Computed values

## the gas-phase reaction Ti(NMe2)3(OAc) → Ti(NMe2)3 + OAc
a collision-limit estimate on PBE0-D3(BJ) results
remark: not checked against measurements
log10 of an upper bound on the high-pressure rate constant in s⁻¹ at 200 °C: -30.5
log10 of an upper bound on the high-pressure rate constant in s⁻¹ at 300 °C: -21.7
log10 of an upper bound on the high-pressure rate constant in s⁻¹ at 400 °C: -15.5

## gas-phase reaction W(NtBu)2(OtBu)2 → W(NtBu)2(OtBu) + OtBu
a collision-limit estimate on PBE0-D3(BJ) results
remark: not checked against measurements
log10 of an upper bound on the high-pressure rate constant in s⁻¹ at 200 °C: -25.0
log10 of an upper bound on the high-pressure rate constant in s⁻¹ at 300 °C: -16.8
log10 of an upper bound on the high-pressure rate constant in s⁻¹ at 400 °C: -11.1

## gas-phase reaction IrCp(C4H6) → IrCp + butadiene, C4H6: butadiene
a collision-limit estimate on ωB97M-V//PBE0-D3(BJ) results
remark: not checked against measurements
log10 of an upper bound on the high-pressure rate constant in s⁻¹ at 200 °C: -28.9
log10 of an upper bound on the high-pressure rate constant in s⁻¹ at 300 °C: -20.2
log10 of an upper bound on the high-pressure rate constant in s⁻¹ at 400 °C: -14.2

## gas-phase reaction SnCl3(acac) → SnCl2(acac) + Cl, acac: acetylacetonato
a collision-limit estimate on PBE0-D3(BJ) results
remark: not checked against measurements
log10 of an upper bound on the high-pressure rate constant in s⁻¹ at 200 °C: -19.8
log10 of an upper bound on the high-pressure rate constant in s⁻¹ at 300 °C: -13.4
log10 of an upper bound on the high-pressure rate constant in s⁻¹ at 400 °C: -8.9

## gas-phase reaction Sr(dmap)2 → Sr(dmap) + dmap, dmap: 1-dimethylamino-2-propoxo
a collision-limit estimate on PBE0-D3(BJ) results
remark: not checked against measurements
log10 of an upper bound on the high-pressure rate constant in s⁻¹ at 200 °C: -23.4
log10 of an upper bound on the high-pressure rate constant in s⁻¹ at 300 °C: -15.5
log10 of an upper bound on the high-pressure rate constant in s⁻¹ at 400 °C: -10.0

## gas-phase reaction Ca(OtBu)2 → Ca(OtBu) + OtBu
a collision-limit estimate on CCSD(T)//PBE0-D3(BJ) results
remark: not checked against measurements
log10 of an upper bound on the high-pressure rate constant in s⁻¹ at 200 °C: -27.8
log10 of an upper bound on the high-pressure rate constant in s⁻¹ at 300 °C: -19.7
log10 of an upper bound on the high-pressure rate constant in s⁻¹ at 400 °C: -14.1

## gas-phase reaction AlCl2(OPh) → AlCl2 + OPh
a collision-limit estimate on r2SCAN-D4//PBE0-D3(BJ) results
remark: not checked against measurements
log10 of an upper bound on the high-pressure rate constant in s⁻¹ at 200 °C: -22.5
log10 of an upper bound on the high-pressure rate constant in s⁻¹ at 300 °C: -15.3
log10 of an upper bound on the high-pressure rate constant in s⁻¹ at 400 °C: -10.2

## gas-phase reaction Ru(guan)3 → Ru(guan)2 + guan, guan: N,N'-diisopropyl-2-dimethylamidoguanidinato
a collision-limit estimate on r2SCAN-D4//PBE0-D3(BJ) results
remark: not checked against measurements
log10 of an upper bound on the high-pressure rate constant in s⁻¹ at 200 °C: -4.4
log10 of an upper bound on the high-pressure rate constant in s⁻¹ at 300 °C: 0.3
log10 of an upper bound on the high-pressure rate constant in s⁻¹ at 400 °C: 3.6

## gas-phase reaction Se(SH)2 → Se(SH) + SH
a collision-limit estimate on ωB97M(2)//PBE0-D3(BJ) results
remark: not checked against measurements
log10 of an upper bound on the high-pressure rate constant in s⁻¹ at 200 °C: -6.2
log10 of an upper bound on the high-pressure rate constant in s⁻¹ at 300 °C: -2.1
log10 of an upper bound on the high-pressure rate constant in s⁻¹ at 400 °C: 0.8

## gas-phase reaction Mo(OMe)6 → Mo(OMe)5 + OMe
a collision-limit estimate on ωB97M-V//PBE0-D3(BJ) results
remark: not checked against measurements; unsure, as CCSD(T) disagrees
log10 of an upper bound on the high-pressure rate constant in s⁻¹ at 200 °C: -2.2
log10 of an upper bound on the high-pressure rate constant in s⁻¹ at 300 °C: 1.7
log10 of an upper bound on the high-pressure rate constant in s⁻¹ at 400 °C: 4.4

## the gas-phase reaction AlH2(tBu) → AlH2 + tBu
a collision-limit estimate on ωB97M(2)//PBE0-D3(BJ) results
remark: not checked against measurements
log10 of an upper bound on the high-pressure rate constant in s⁻¹ at 200 °C: -13.7
log10 of an upper bound on the high-pressure rate constant in s⁻¹ at 300 °C: -8.1
log10 of an upper bound on the high-pressure rate constant in s⁻¹ at 400 °C: -4.2

## gas-phase reaction WCl2(OiPr)4 → WCl(OiPr)4 + Cl
a collision-limit estimate on PBE0-D3(BJ) results
remark: not checked against measurements
log10 of an upper bound on the high-pressure rate constant in s⁻¹ at 200 °C: -19.0
log10 of an upper bound on the high-pressure rate constant in s⁻¹ at 300 °C: -12.7
log10 of an upper bound on the high-pressure rate constant in s⁻¹ at 400 °C: -8.3

## gas-phase reaction AsCl2(NHtBu) → AsCl2 + NHtBu
a collision-limit estimate on CCSD(T)//PBE0-D3(BJ) results
remark: not checked against measurements
log10 of an upper bound on the high-pressure rate constant in s⁻¹ at 200 °C: -10.6
log10 of an upper bound on the high-pressure rate constant in s⁻¹ at 300 °C: -5.3
log10 of an upper bound on the high-pressure rate constant in s⁻¹ at 400 °C: -1.5

## gas-phase reaction Ti(C5Me5)(OH)3 → Ti(C5Me5)(OH)2 + OH
a collision-limit estimate on ωB97M-V//PBE0-D3(BJ) results
remark: not checked against measurements
log10 of an upper bound on the high-pressure rate constant in s⁻¹ at 200 °C: -24.7
log10 of an upper bound on the high-pressure rate constant in s⁻¹ at 300 °C: -17.1
log10 of an upper bound on the high-pressure rate constant in s⁻¹ at 400 °C: -11.8

## gas-phase reaction Si(SiMe3)F3 → SiF3 + SiMe3
a collision-limit estimate on r2SCAN-D4//PBE0-D3(BJ) results
remark: not checked against measurements
log10 of an upper bound on the high-pressure rate constant in s⁻¹ at 200 °C: -17.9
log10 of an upper bound on the high-pressure rate constant in s⁻¹ at 300 °C: -11.4
log10 of an upper bound on the high-pressure rate constant in s⁻¹ at 400 °C: -6.8

## the gas-phase reaction AgCl(vtms) → AgCl + SiMe3(vinyl), vtms: vinyltrimethylsilane
a collision-limit estimate on ωB97M(2)//PBE0-D3(BJ) results
remark: not checked against measurements
log10 of an upper bound on the high-pressure rate constant in s⁻¹ at 200 °C: 3.3
log10 of an upper bound on the high-pressure rate constant in s⁻¹ at 300 °C: 5.8
log10 of an upper bound on the high-pressure rate constant in s⁻¹ at 400 °C: 7.7

## gas-phase reaction HfCl3(O2CH) → HfCl3 + O2CH
a collision-limit estimate on ωB97M-V//PBE0-D3(BJ) results
remark: not checked against measurements
log10 of an upper bound on the high-pressure rate constant in s⁻¹ at 200 °C: -40.9
log10 of an upper bound on the high-pressure rate constant in s⁻¹ at 300 °C: -30.5
log10 of an upper bound on the high-pressure rate constant in s⁻¹ at 400 °C: -23.2

## gas-phase reaction BCl2(Me-amd) → BCl(Me-amd) + Cl, Me-amd: N,N'-dimethylacetamidinato
a collision-limit estimate on ωB97M(2)//PBE0-D3(BJ) results
remark: not checked against measurements
log10 of an upper bound on the high-pressure rate constant in s⁻¹ at 200 °C: -31.0
log10 of an upper bound on the high-pressure rate constant in s⁻¹ at 300 °C: -22.6
log10 of an upper bound on the high-pressure rate constant in s⁻¹ at 400 °C: -16.6

## gas-phase reaction ZrCl3(OSiH3) → ZrCl3 + OSiH3
a collision-limit estimate on CCSD(T)//PBE0-D3(BJ) results
remark: not checked against measurements
log10 of an upper bound on the high-pressure rate constant in s⁻¹ at 200 °C: -43.1
log10 of an upper bound on the high-pressure rate constant in s⁻¹ at 300 °C: -32.3
log10 of an upper bound on the high-pressure rate constant in s⁻¹ at 400 °C: -24.7

## gas-phase reaction Ga(OH)3 → Ga(OH)2 + OH
a collision-limit estimate on PBE0-D3(BJ) results
remark: not checked against measurements
log10 of an upper bound on the high-pressure rate constant in s⁻¹ at 200 °C: -26.8
log10 of an upper bound on the high-pressure rate constant in s⁻¹ at 300 °C: -18.9
log10 of an upper bound on the high-pressure rate constant in s⁻¹ at 400 °C: -13.4

## gas-phase reaction AlEt2 → AlEt + Et
a collision-limit estimate on ωB97M(2)//PBE0-D3(BJ) results
remark: not checked against measurements
log10 of an upper bound on the high-pressure rate constant in s⁻¹ at 200 °C: 1.3
log10 of an upper bound on the high-pressure rate constant in s⁻¹ at 300 °C: 4.5
log10 of an upper bound on the high-pressure rate constant in s⁻¹ at 400 °C: 6.7

## the gas-phase reaction MoO2(Me-amd)2 → MoO2(Me-amd) + Me-amd, Me-amd: N,N'-dimethylacetamidinato
a collision-limit estimate on CCSD(T)//PBE0-D3(BJ) results
remark: not checked against measurements; the program warned about an electronic state
log10 of an upper bound on the high-pressure rate constant in s⁻¹ at 200 °C: -13.5
log10 of an upper bound on the high-pressure rate constant in s⁻¹ at 300 °C: -7.5
log10 of an upper bound on the high-pressure rate constant in s⁻¹ at 400 °C: -3.3

## gas-phase reaction MgCpI → MgCp + I
a collision-limit estimate on ωB97M(2)//PBE0-D3(BJ) results
remark: not checked against measurements
log10 of an upper bound on the high-pressure rate constant in s⁻¹ at 200 °C: -20.7
log10 of an upper bound on the high-pressure rate constant in s⁻¹ at 300 °C: -14.2
log10 of an upper bound on the high-pressure rate constant in s⁻¹ at 400 °C: -9.7

## gas-phase reaction SnF4(py) → SnF4 + pyridine, py: pyridine
a collision-limit estimate on PBE0-D3(BJ) results
remark: not checked against measurements
log10 of an upper bound on the high-pressure rate constant in s⁻¹ at 200 °C: 4.4
log10 of an upper bound on the high-pressure rate constant in s⁻¹ at 300 °C: 6.7
log10 of an upper bound on the high-pressure rate constant in s⁻¹ at 400 °C: 8.4

## gas-phase reaction Mg(nPr)2 → Mg(nPr) + nPr
a collision-limit estimate on r2SCAN-D4//PBE0-D3(BJ) results
remark: not checked against measurements
log10 of an upper bound on the high-pressure rate constant in s⁻¹ at 200 °C: -3.2
log10 of an upper bound on the high-pressure rate constant in s⁻¹ at 300 °C: 0.9
log10 of an upper bound on the high-pressure rate constant in s⁻¹ at 400 °C: 3.7

## gas-phase reaction NH3 → NH2 + H
a collision-limit estimate on r2SCAN-D4//PBE0-D3(BJ) results
remark: not checked against measurements
log10 of an upper bound on the high-pressure rate constant in s⁻¹ at 200 °C: -30.7
log10 of an upper bound on the high-pressure rate constant in s⁻¹ at 300 °C: -22.4
log10 of an upper bound on the high-pressure rate constant in s⁻¹ at 400 °C: -16.5

## the gas-phase reaction Rh(C5Me5)(chd) → Rh(chd) + C5Me5, chd: 1,3-cyclohexadiene
a collision-limit estimate on ωB97M(2)//PBE0-D3(BJ) results
remark: not checked against measurements; far from the other functionals; a structure keeps a stray imaginary mode
log10 of an upper bound on the high-pressure rate constant in s⁻¹ at 200 °C: -32.0
log10 of an upper bound on the high-pressure rate constant in s⁻¹ at 300 °C: -22.7
log10 of an upper bound on the high-pressure rate constant in s⁻¹ at 400 °C: -16.1

## gas-phase reaction InFCl2 → InCl2 + F
a collision-limit estimate on PBE0-D3(BJ) results
remark: not checked against measurements
log10 of an upper bound on the high-pressure rate constant in s⁻¹ at 200 °C: -29.4
log10 of an upper bound on the high-pressure rate constant in s⁻¹ at 300 °C: -21.3
log10 of an upper bound on the high-pressure rate constant in s⁻¹ at 400 °C: -15.6

## gas-phase reaction BH2(OiPr) → BH2 + OiPr
a collision-limit estimate on ωB97M(2)//PBE0-D3(BJ) results
remark: not checked against measurements
log10 of an upper bound on the high-pressure rate constant in s⁻¹ at 200 °C: -47.0
log10 of an upper bound on the high-pressure rate constant in s⁻¹ at 300 °C: -35.4
log10 of an upper bound on the high-pressure rate constant in s⁻¹ at 400 °C: -27.3

## the gas-phase reaction CrO2Me2 → CrO2Me + Me
a collision-limit estimate on PBE0-D3(BJ) results
remark: not checked against measurements
log10 of an upper bound on the high-pressure rate constant in s⁻¹ at 200 °C: -5.4
log10 of an upper bound on the high-pressure rate constant in s⁻¹ at 300 °C: -1.2
log10 of an upper bound on the high-pressure rate constant in s⁻¹ at 400 °C: 1.7

## the gas-phase reaction Ir(MeCp)(chd) → Ir(MeCp) + chd, chd: 1,3-cyclohexadiene
a collision-limit estimate on r2SCAN-D4//PBE0-D3(BJ) results
remark: not checked against measurements
log10 of an upper bound on the high-pressure rate constant in s⁻¹ at 200 °C: -28.8
log10 of an upper bound on the high-pressure rate constant in s⁻¹ at 300 °C: -20.0
log10 of an upper bound on the high-pressure rate constant in s⁻¹ at 400 °C: -13.9

## gas-phase reaction CH2F2 → CHF2 + H
a collision-limit estimate on PBE0-D3(BJ) results
remark: not checked against measurements
log10 of an upper bound on the high-pressure rate constant in s⁻¹ at 200 °C: -27.6
log10 of an upper bound on the high-pressure rate constant in s⁻¹ at 300 °C: -19.7
log10 of an upper bound on the high-pressure rate constant in s⁻¹ at 400 °C: -14.2